Crystal, Space group, System, Theory, Result
orthorhombic SnFeCu2S4, "Fmm2, no. 42", +2.25% [010]/[100] shear strain, PBEsol, largest single-site spin moment (m_max) 2.827 μ_B; E_strain 0.454 meV per atom; shear stress 0.338 GPa
Cs2VO3F, Pnma, -, PBE+U, largest single-site spin moment (m_max) 0.000 μ_B